Within PBEsol, a (10-10) film of Y3RhGa3Sn2 (about 12 Å thick (on the ordered crystal's own axes), with Pb for the outermost Sn) is found to have a WF of 3.5 eV. Within PBEsol, ScInGa2O6 (space group Imm2, orthorhombic) is found to have a computed bandgap energy of 2.3 eV. Ga_P⁰ (next to 4 In) in In2GaP3 (space group Pmn2_1, orthorhombic) (24-atom supercell, referenced to the pure elements) was studied in TM (remark: doubtful: it includes the strain energy of another functional's geometry), where its formation energy equals 2.2 eV. A neutral Sn-on-Ru antisite in Ru3Sn2S2 (space group R-3m) (28-atom cell, from the pure elements) was studied in PBEsol, where its formation energy equals 0.7 eV. Within OFR2, a sheet of Hf2PSe2 (space group R-3m) (3 layers) is found to have a DOS within ~0.2 eV of EF of 0.313 states/eV per atom. Ag2Cu5 (space group R-3m, rhombohedral) was studied in vdW-DF2, where its DOS within ~0.2 eV of EF equals 0.279 states/eV per atom. Within PBEsol, As_Si in Co3Si (space group I4/mmm, tetragonal) (1 out of 8) is found to have a DOS within ~0.4 eV of EF of 1.254 states/eV per atom, an electron spin polarization in an energy window around EF of -25.04 %, a total magnetization of the cell of 20.26 μ_B and a maximum spin magnetic moment on a single atom of 1.229 μ_B. Within r2SCAN, the CaNiPN (100) surface (space group P4/nmm, tetragonal) (5.4 Å thick) is found to have a computed bandgap energy of 0.0 eV.